Calculated properties

1. AgCuIn4 (space group Fmmm, no. 69), neutral vacant In site (Va_In) (site 2 of 2), supercell size: 24 atoms: r²SCAN density of states within about 0.4 eV of the Fermi level 0.374 states/eV per atom
2. Zr4P3S (space group R-3m, no. 166), neutral P antisite on the S site (P_S), supercell size: 32 atoms: GGA-PBEsol density of states within about 0.4 eV of the Fermi level 0.447 states/eV per atom
3. Fe2Ni7 (space group P-31m, no. 162): r2SCAN+rVV10 density of states within about 0.4 eV of the Fermi level 0.895 states/eV per atom, spin polarisation near the Fermi level -64.45 %, largest spin moment on one atom 2.998 μB
4. Mg3Y3IrAgCu (space group P3): vdW-DF-C09 density of states within about 0.4 eV of the Fermi level 0.760 states/eV per atom
5. Sc15Mo3N17F (space group P1): LDA density of states within about 0.4 eV of the Fermi level 0.332 states/eV per atom
6. Pt3Se4 (space group I41/amd, no. 141): GFN1-xTB (tight binding) density of states within about 0.4 eV of the Fermi level 0.467 states/eV per atom
7. MnFe15 (space group Pm-3m, no. 221), neutral vacant Fe site (Va_Fe) (site 1 of 4), supercell size: 32 atoms: GGA-PBEsol density of states within about 0.4 eV of the Fermi level 1.069 states/eV per atom, spin polarisation near the Fermi level 30.31 %, net spin moment of the cell 61.89 μB, largest spin moment on one atom 2.342 μB
8. Mg4La2RhAg (space group Amm2, no. 38), substitutional Ca impurity at the La site (Ca_La) (13-fold site), 1 out of 8: r²SCAN density of states within about 0.4 eV of the Fermi level 0.566 states/eV per atom